Computed values

alpha-aluminum(III) oxide, missing aluminum atom adjacent to gallium replacing aluminum (v_{Al}–Ga_{Al}), in the q = -3 charge state by r²SCAN (remark: such values missed their lab check, which had only other elements) → initial-state shift in Al 2p core-electron binding energy (ΔCEBE) from its perfect-crystal value, for a single atom 0.9 Å from the defect center -1.04 eV, initial-state shift in Al 2p core-electron binding energy (ΔCEBE) from its perfect-crystal value, for a single atom 3.8 Å from the defect center -1.70 eV, initial-state shift in Al 2p core-electron binding energy (ΔCEBE) from its perfect-crystal value, for a single atom 5.0 Å from the defect center -1.62 eV
wurtzite AlN [P63mc], C on Al's site, charge -1 by r²SCAN (remark: such values missed their lab check, which had only other elements) → initial-state Al 2p core-level shift (CLS) in binding energy vs. pristine bulk, mean over 2 atoms 2.2 Å from the defect centre -0.52 eV, initial-state Al 2p core-level shift (CLS) in binding energy vs. pristine bulk, mean over 2 atoms 2.7 Å from the defect centre -0.31 eV, initial-state Al 2p core-level shift (CLS) in binding energy vs. pristine bulk, mean over 2 atoms 3.1 Å from the defect centre -0.29 eV, initial-state Al 2p core-level shift (CLS) in binding energy vs. pristine bulk, mean over 2 atoms 3.2 Å from the defect centre -0.15 eV, initial-state shift in Al 2p core-electron binding energy (ΔCEBE) from its perfect-crystal value, for a single atom 3.9 Å from the defect center -0.95 eV, initial-state Al 2p core-level shift (CLS) in binding energy vs. pristine bulk, mean over 2 atoms 4.0 Å from the defect centre -1.06 eV